Relaxed structures from a DFT study of an extra O atom in amorphous Ta4N5

They can include metastable forms, forms that only their symmetry keeps from distorting, and reference structures, such as a clean host or a free molecule. Many lattices were held, and may come from another functional. Learned potentials proposed many of the starting structures, and made any amorphous part.

A cell of the glass with one added O atom (65 N, 1 O and 52 Ta atoms), relaxed in r2SCAN:
118
Lattice="10.8983 -0.045 0.0814 -0.0471 11.2938 0.0448 0.0775 0.0437 11.3738" pbc="T T T"
Ta 1.318 0.139 0.025
N 7.627 1.293 0.184
N 4.405 7.34 0.248
N 10.505 9.914 0.156
N 7.723 9.633 0.293
Ta 5.986 2.852 0.365
Ta 1.026 8.229 0.404
N 10.237 6.827 0.543
Ta 6.116 11.158 0.598
Ta 8.495 5.707 0.728
Ta 3.038 2.942 0.799
Ta 9.114 0.042 0.943
N 4.57 1.397 0.863
N 4.565 4.378 0.877
Ta 6.494 8.068 0.969
N 2.365 9.702 0.963
N 4.923 9.576 1.165
N 9.688 3.881 1.319
Ta 9.259 8.473 1.436
N 1.376 4.1 1.506
N 1.982 1.314 1.815
Ta 0.052 2.275 1.82
N 1.768 7.193 2.004
Ta 3.607 11.1 1.968
N 7.196 5.231 2.228
Ta 3.756 8.129 2.16
N 6.387 2.775 2.438
N 9.031 1.543 2.491
N 8.729 10.174 2.631
Ta 5.33 4.579 2.848
N 5.851 11.278 2.799
Ta 8.331 3.525 2.865
Ta 2.16 5.391 2.862
N 4.024 6.176 2.967
N 6.064 7.89 3.062
N 9.455 7.635 3.267
N 3.274 3.598 3.525
Ta 0.466 8.089 3.5
Ta 7.811 6.613 3.623
Ta 6.891 9.85 3.552
N 3.157 0.054 3.826
Ta 9.71 0.151 3.869
Ta 2.323 1.823 3.885
N 0.289 1.959 3.913
Ta 6.476 1.524 3.994
N 9.141 4.989 3.996
N 0.201 9.973 3.958
N 2.903 8.247 4.094
N 1.041 5.958 4.331
N 6 5.418 4.704
Ta 4.771 7.14 4.72
N 7.992 2.732 4.755
N 7.683 11.217 4.851
N 4.848 1.806 5.032
Ta 3.589 9.91 5.03
N 5.467 9.162 5.209
Ta 4.533 3.892 5.263
Ta 10.144 5.696 5.49
N 8.193 6.808 5.663
Ta 2.088 7.203 5.684
N 10.806 7.696 5.697
O 3.481 5.589 5.828
N 10.135 0.198 5.85
N 2.089 1.505 5.921
Ta 0.188 2.098 6.02
Ta 0.13 9.773 6.059
N 10.91 4.033 6.242
N 2.078 9.254 6.215
Ta 6.832 5.582 6.583
Ta 7.758 2.798 6.651
N 5.84 3.562 6.888
Ta 5.007 1.379 6.971
Ta 8.423 11.01 6.964
Ta 9.068 7.979 7.114
N 4.032 10.779 7.066
Ta 5.425 9.139 7.27
N 7.387 9.341 7.324
N 6.916 0.995 7.353
N 9.43 1.992 7.451
N 8.327 4.521 7.546
Ta 4.197 6.569 7.708
N 2.144 6.979 7.713
N 10.074 6.204 7.813
Ta 2.238 0.789 7.862
N 0.653 10.736 7.879
N 0.853 2.354 8.179
Ta 10.224 3.993 8.172
Ta 2.391 9.313 8.242
N 3.75 2.257 8.294
N 6.148 5.765 8.511
N 4.125 8.369 8.824
Ta 5.327 3.687 8.881
Ta 0.736 6.81 8.905
N 3.648 4.885 9.006
Ta 8.228 6.122 9.098
N 8.707 11.074 9.146
N 8.929 8.098 9.246
Ta 10.295 1.217 9.275
Ta 2.323 3.367 9.281
N 0.819 4.751 9.309
Ta 10.384 9.656 9.257
Ta 7.054 1.19 9.464
Ta 7.346 9.487 9.621
N 2.795 10.844 9.643
N 1.147 8.654 9.726
N 5.693 10.822 9.766
N 7.066 3.261 9.899
Ta 5.657 7.246 9.875
Ta 4.243 1.093 10.187
N 9.353 4.859 10.284
Ta 4.246 9.539 10.641
N 2.296 1.93 10.67
N 1.838 6.505 10.816
Ta 8.898 2.971 10.931
Ta 3.63 5.624 10.878
N 7.201 6.555 10.984
N 10.549 1.5 11.321
Ta 0.336 5.15 11.374

A cell of the glass with one added O atom (65 N, 1 O and 52 Ta atoms), relaxed in r2SCAN:
118
Lattice="11.1636 0.2478 0.2012 0.2435 11.2191 0.0495 0.196 0.0477 11.1104" pbc="T T T"
N 5.856 4.294 0.24
N 1.607 8.753 0.154
Ta 1.368 3.393 0.259
Ta 11.372 10.569 0.321
N 0.399 1.322 0.446
N 7.875 9.677 0.548
N 3.072 4.629 0.632
N 5.277 6.851 0.663
N 5.878 1.425 0.831
Ta 3.618 8.381 0.809
Ta 4.447 2.902 1.007
N 0.339 5.164 1.036
Ta 7.112 5.736 1.033
N 10.321 8.832 1.128
Ta 6.444 8.363 1.544
N 3.747 10.649 1.537
N 8.923 4.794 1.579
N 2.393 6.984 1.749
Ta 2.062 0.947 1.776
N 8.066 0.693 2.112
N 0.91 10.564 2.084
N 1.496 2.998 2.236
Ta 0.94 8.386 2.188
Ta 10.064 6.672 2.331
Ta 9.024 9.826 2.323
Ta 10.239 1.044 2.356
Ta 1.898 5.186 2.565
N 4.607 8.336 2.68
N 4.066 2.305 2.764
Ta 6.315 1.512 2.854
N 6.769 6.422 2.898
N 6.638 3.492 3.34
N 7.218 9.278 3.26
Ta 8.565 4.113 3.426
N 3.739 5.173 3.533
Ta 3.905 10.066 3.471
N 9.851 2.648 3.626
N 9.937 8.302 3.557
N 5.126 0.168 3.698
Ta 3.311 7.218 3.921
Ta 0.713 2.568 3.984
N 2.136 8.877 4.046
N 10.099 10.967 3.978
Ta 1.226 10.818 4.148
N 0.823 4.624 4.221
Ta 7.944 7.513 4.185
Ta 5.706 5.3 4.31
N 9.342 5.825 4.274
N 7.338 1.009 4.678
Ta 3.957 1.651 4.716
Ta 6.792 10.301 4.904
Ta 10.194 9.383 5.266
Ta 9.16 1.305 5.373
N 2.226 2.64 5.359
Ta 2.774 4.646 5.391
N 5.115 9.353 5.39
N 3.08 11.133 5.353
Ta 6.473 2.792 5.498
N 11.267 1.241 5.614
N 4.649 3.78 5.606
N 6.634 6.547 5.721
N 8.239 8.917 5.715
N 8.56 3.233 5.782
Ta 10.93 5.972 5.765
N 11.412 7.818 5.937
N 3.126 6.75 6.01
Ta 8.186 5.218 6.117
Ta 5.003 7.649 6.325
Ta 1.941 8.603 6.32
N 5.097 1.294 6.464
Ta 1.68 1.13 6.691
N 1.139 4.994 6.831
Ta 4.253 10.575 7.152
N 9.435 6.478 7.274
N 10.477 9.706 7.347
Ta 8.42 10.119 7.323
N 8.586 0.88 7.471
Ta 4.305 3.343 7.642
N 3.747 8.689 7.572
N 1.846 10.4 7.559
N 6.344 10.262 7.658
Ta 8.812 2.955 7.873
Ta 6.43 1.137 8.009
N 7.46 4.638 7.986
Ta 2.675 5.915 8.015
N 2.644 2.327 8.127
N 1.435 7.685 8.119
Ta 10.584 7.853 8.193
N 0.319 1.546 8.343
Ta 0.967 3.631 8.329
O 6.157 7.637 8.386
Ta 7.819 6.626 8.538
Ta 11.063 11.101 8.589
N 4.44 5.063 8.654
N 8.631 8.655 8.973
N 5.384 2.46 9.148
N 10.126 3.994 9.101
Ta 2.404 9.22 9.246
N 3.852 10.926 9.26
Ta 6.823 3.656 9.61
Ta 6.724 9.328 9.588
Ta 2.023 1.082 9.724
N 1.484 4.961 9.681
N 6.798 11.316 9.873
N 3.362 7.288 10.019
N 8.285 2.425 10.089
N 10.852 7.149 10.144
N 9.993 11.297 10.245
Ta 10.342 2.242 10.32
N 8.325 5.997 10.35
Ta 4.502 5.713 10.623
Ta 10.302 5.239 10.799
Ta 4.639 0.161 10.931
Ta 1.565 6.659 10.965
Ta 9.097 7.995 10.997
N 3.265 1.908 11.138
N 5.502 9.35 11.132
Ta 8.001 0.599 11.239

A cell of the glass after its guest was taken out (65 N and 52 Ta atoms), relaxed in r2SCAN:
117
Lattice="11.1636 0.2478 0.2012 0.2435 11.2191 0.0495 0.196 0.0477 11.1104" pbc="T T T"
N 5.851 4.303 0.243
N 1.606 8.751 0.152
Ta 1.37 3.392 0.253
Ta 11.374 10.573 0.313
N 0.397 1.324 0.446
N 7.879 9.682 0.505
N 3.067 4.638 0.613
N 5.251 6.852 0.688
Ta 3.614 8.374 0.822
N 5.865 1.453 0.851
Ta 4.441 2.924 1.017
N 0.334 5.16 1.034
Ta 7.117 5.744 1.026
N 10.326 8.834 1.107
N 8.914 4.784 1.574
Ta 6.443 8.344 1.552
N 3.739 10.653 1.571
N 2.379 6.98 1.746
Ta 2.054 0.953 1.783
N 8.069 0.713 2.108
N 0.904 10.569 2.084
N 1.496 3.002 2.237
Ta 0.929 8.383 2.177
Ta 10.07 6.659 2.329
Ta 9.023 9.833 2.29
Ta 10.235 1.049 2.359
Ta 1.903 5.176 2.564
N 4.614 8.342 2.699
N 4.057 2.333 2.778
Ta 6.315 1.537 2.851
N 6.771 6.42 2.892
N 7.229 9.281 3.226
N 6.624 3.511 3.349
Ta 8.562 4.114 3.431
N 3.75 5.184 3.517
N 9.937 8.309 3.538
Ta 3.914 10.073 3.505
N 9.85 2.647 3.638
N 5.131 0.193 3.678
Ta 3.316 7.233 3.937
Ta 0.715 2.572 3.988
N 2.108 8.872 4.038
N 10.091 10.964 3.977
Ta 1.224 10.81 4.148
N 0.815 4.631 4.217
Ta 7.951 7.521 4.168
Ta 5.703 5.273 4.296
N 9.349 5.829 4.266
N 7.349 1.042 4.668
Ta 3.964 1.66 4.723
Ta 6.833 10.337 4.841
Ta 10.188 9.382 5.263
Ta 9.168 1.304 5.375
N 2.22 2.638 5.367
Ta 2.767 4.639 5.377
N 5.178 9.453 5.416
N 3.09 11.137 5.363
Ta 6.482 2.792 5.52
N 11.27 1.235 5.614
N 4.644 3.763 5.602
N 6.619 6.559 5.747
N 8.234 8.911 5.702
N 8.564 3.24 5.786
Ta 10.914 5.969 5.78
N 11.4 7.812 5.935
N 3.094 6.706 6.013
Ta 8.172 5.226 6.096
Ta 4.976 7.66 6.189
Ta 1.952 8.582 6.312
N 5.116 1.265 6.471
Ta 1.681 1.107 6.686
N 1.135 4.983 6.832
Ta 4.289 10.551 7.179
N 9.415 6.449 7.293
N 10.434 9.691 7.348
Ta 8.37 10.091 7.321
N 8.558 0.858 7.47
Ta 4.305 3.342 7.636
N 3.791 8.662 7.551
N 1.848 10.376 7.559
N 6.334 10.215 7.808
Ta 8.812 2.935 7.869
Ta 6.427 1.133 8.027
N 7.457 4.618 7.955
Ta 2.674 5.913 7.995
N 2.66 2.3 8.122
N 1.436 7.682 8.116
Ta 10.572 7.835 8.191
N 0.334 1.527 8.34
Ta 0.986 3.613 8.325
N 4.437 5.083 8.629
Ta 7.792 6.628 8.552
Ta 11.054 11.085 8.576
N 8.637 8.595 8.966
N 5.397 2.498 9.139
N 10.144 3.981 9.073
Ta 2.407 9.208 9.251
N 3.844 10.91 9.282
Ta 6.833 3.688 9.609
Ta 2.031 1.069 9.721
N 1.479 4.947 9.679
Ta 6.828 9.41 9.748
N 6.53 0.185 9.889
N 3.367 7.301 10.015
N 8.294 2.445 10.087
N 10.852 7.127 10.137
N 9.994 11.303 10.235
Ta 10.353 2.237 10.306
N 8.331 5.969 10.308
Ta 4.512 5.73 10.605
Ta 10.302 5.213 10.793
Ta 4.61 0.173 10.962
Ta 1.569 6.645 10.955
Ta 9.118 7.972 11.002
N 3.261 1.916 11.145
N 5.48 9.351 11.142
Ta 8.01 0.636 11.237

A cell of the glass with one added O atom (65 N, 1 O and 52 Ta atoms), relaxed in r2SCAN:
118
Lattice="11.4578 0.0755 -0.0784 0.0746 11.0263 -0.0759 -0.0789 -0.076 11.0974" pbc="T T T"
Ta 6.377 7.663 0.13
Ta 4.333 5.255 0.239
Ta 10.833 4.867 0.31
Ta 9.769 10.091 0.308
N 0.282 6.626 0.361
Ta 5.625 2.593 0.486
Ta 0.862 8.596 0.511
N 8.122 8.608 0.57
Ta 3.776 8.649 0.712
N 3.815 10.615 0.839
N 6.807 0.82 0.878
N 1.639 1.602 1.022
N 10.498 0.966 1.19
Ta 8.586 1.895 1.246
N 1.187 4.117 1.219
N 6.246 5.927 1.179
Ta 9.921 7.476 1.197
Ta 8.132 4.948 1.631
N 9.84 3.745 1.82
N 2.456 7.784 1.864
N 5.595 8.731 1.93
N 1.029 10.014 1.924
N 6.774 3.289 2.048
Ta 1.453 6.02 2.03
N 3.494 5.212 2.1
Ta 5.48 11.028 2.107
N 4.325 1.781 2.166
Ta 0.092 2.518 2.18
Ta 2.849 3.217 2.169
N 9.7 9.463 2.354
Ta 2.474 0.263 2.541
Ta 7.702 8.824 2.624
N 8.585 6.917 2.772
Ta 5.537 4.834 2.894
Ta 11.027 10.921 3.002
N 8.933 1.487 3.334
Ta 10.136 5.224 3.433
Ta 1.528 8.749 3.502
N 6.695 10.242 3.644
N 7.796 4.828 3.703
N 4.28 10.763 3.75
N 0.664 6.182 3.779
Ta 10.339 8.038 3.98
Ta 5.189 8.636 4.016
Ta 7.348 2.749 4.054
N 11.314 3.557 4.143
N 5.463 6.53 4.073
N 2.853 3.393 4.183
Ta 4.525 1.908 4.325
N 1.409 10.784 4.28
Ta 1.401 1.964 4.612
N 5.49 3.767 4.739
Ta 7.574 6.779 4.687
N 3.263 8.508 4.783
N 8.528 8.721 4.758
Ta 9.986 2.034 4.989
N 9.816 6.339 5.313
Ta 7.786 10.528 5.304
Ta 1.012 4.936 5.417
N 0.553 8.377 5.391
Ta 3.2 10.503 5.409
N 6.518 1.493 5.693
N 8.576 3.334 5.715
Ta 11.438 10.478 5.816
N 3.089 1.514 5.897
N 2.927 5.649 5.87
O 6.047 8.068 5.875
N 9.393 0.318 6.047
Ta 5.109 6.152 6.142
Ta 3.314 3.584 6.237
Ta 2.321 7.448 6.244
N 0.241 1.479 6.279
N 7.094 5.654 6.336
Ta 6.56 3.553 6.553
Ta 11.006 7.342 6.849
N 11.356 4.805 6.943
Ta 9.285 4.881 6.874
N 1.87 10.216 7.011
N 7.301 10.054 7.129
N 4.545 10.534 7.175
N 4.827 4.535 7.391
N 4.165 7.502 7.548
N 10.735 9.384 7.518
Ta 6.001 0.937 7.671
Ta 0.236 2.837 7.801
Ta 3.025 0.855 7.944
Ta 5.646 9.071 7.854
Ta 9.28 10.794 7.939
N 9.557 6.651 8.083
N 1.262 7.449 8.062
N 2.363 2.928 8.157
N 8.041 4.109 8.285
N 10.518 1.222 8.561
Ta 1.097 9.514 8.743
N 7.72 1.116 8.859
Ta 4.35 3.268 8.892
Ta 2.992 7.08 9.125
Ta 9.095 2.59 9.265
N 4.746 1.266 9.421
N 7.007 6.898 9.426
N 1.876 0.29 9.5
N 8.716 9.609 9.515
Ta 8.842 7.556 9.604
N 11.06 3.49 9.765
N 2.692 5.245 9.785
Ta 7.389 4.923 9.899
N 5.753 9.284 9.853
Ta 7.103 10.736 10.101
N 5.63 4.164 10.226
N 2.327 8.646 10.199
Ta 1.627 3.637 10.27
N 11.374 10.081 10.269
Ta -0.003 1.066 10.505
N 4.388 7.056 10.646
Ta 3.11 1.042 10.87
N 3.553 3.084 11.017
N 8.064 3.251 10.963
N 8.96 5.883 10.976

A cell of the glass after its guest was taken out (65 N and 52 Ta atoms), relaxed in r2SCAN:
117
Lattice="11.4578 0.0755 -0.0784 0.0746 11.0263 -0.0759 -0.0789 -0.076 11.0974" pbc="T T T"
Ta 6.386 7.652 0.122
Ta 10.845 4.865 0.286
Ta 4.32 5.284 0.258
N 0.298 6.63 0.34
Ta 9.787 10.09 0.301
Ta 5.639 2.645 0.477
Ta 0.894 8.592 0.498
N 8.159 8.589 0.548
Ta 3.804 8.678 0.675
N 6.796 0.87 0.862
N 3.819 10.646 0.857
N 1.634 1.607 1.05
N 10.502 0.961 1.188
Ta 8.594 1.901 1.239
N 1.18 4.118 1.225
N 6.22 5.97 1.24
Ta 9.944 7.471 1.174
Ta 8.128 4.966 1.627
N 9.838 3.759 1.791
N 2.497 7.786 1.844
N 5.641 8.802 1.861
N 1.056 10.005 1.924
Ta 1.46 6.029 2.021
N 6.761 3.333 2.051
N 3.495 5.212 2.133
Ta 5.418 0.057 2.175
N 4.328 1.823 2.174
Ta 0.077 2.512 2.197
Ta 2.826 3.222 2.195
N 9.721 9.444 2.352
Ta 2.481 0.27 2.55
Ta 7.717 8.821 2.58
N 8.596 6.899 2.727
Ta 5.529 4.86 2.914
Ta 11.046 10.898 2.992
N 8.919 1.527 3.296
Ta 10.151 5.219 3.418
Ta 1.565 8.744 3.501
N 6.705 10.262 3.582
N 7.795 4.822 3.703
N 0.675 6.165 3.775
N 4.283 10.796 3.756
Ta 5.174 8.655 3.888
Ta 10.377 8.02 3.963
Ta 7.327 2.751 4.061
N 11.291 3.53 4.139
N 2.828 3.396 4.208
N 5.468 6.608 4.152
Ta 4.52 1.922 4.346
N 1.442 10.77 4.296
Ta 1.386 1.944 4.63
Ta 7.591 6.757 4.628
N 8.559 8.685 4.74
N 5.469 3.812 4.786
N 3.306 8.504 4.801
Ta 9.939 1.967 4.985
N 9.841 6.335 5.301
Ta 7.652 10.349 5.324
Ta 0.997 4.907 5.409
N 0.58 8.359 5.382
Ta 3.258 10.481 5.452
N 6.48 1.487 5.709
N 8.577 3.31 5.726
Ta 11.429 10.445 5.798
N 3.083 1.5 5.918
N 2.904 5.619 5.89
N 9.306 0.222 5.994
Ta 5.068 6.057 6.162
Ta 2.334 7.432 6.242
N 0.187 1.451 6.274
Ta 3.311 3.571 6.253
N 7.096 5.719 6.313
Ta 6.59 3.53 6.572
N 11.338 4.778 6.93
Ta 9.276 4.917 6.852
Ta 11.023 7.345 6.853
N 1.858 10.232 7.01
N 7.251 9.963 7.221
N 4.521 10.511 7.235
N 4.849 4.507 7.432
N 4.252 7.486 7.494
N 10.74 9.375 7.516
Ta 5.976 0.933 7.68
Ta 0.232 2.818 7.787
Ta 9.265 10.776 7.901
Ta 3.02 0.863 7.977
Ta 5.623 9.073 8
N 9.559 6.643 8.075
N 1.276 7.442 8.056
N 2.332 2.941 8.17
N 8.026 4.102 8.261
N 10.498 1.2 8.562
Ta 1.108 9.52 8.733
N 7.709 1.119 8.834
Ta 4.329 3.27 8.92
Ta 3.024 7.083 9.094
Ta 9.081 2.58 9.245
N 6.998 6.926 9.404
N 1.872 0.293 9.526
N 4.751 1.277 9.458
N 8.726 9.626 9.519
Ta 8.844 7.572 9.591
N 11.065 3.468 9.756
N 2.689 5.269 9.791
Ta 7.397 4.933 9.873
N 5.722 9.343 9.96
Ta 7.129 10.775 10.118
N 5.62 4.218 10.229
N 2.352 8.646 10.172
Ta 1.632 3.652 10.264
N 11.391 10.073 10.274
Ta -0.011 1.066 10.501
N 4.409 7.065 10.623
Ta 3.103 1.076 10.889
N 8.034 3.252 10.945
N 3.554 3.117 11.039
N 8.958 5.887 10.955
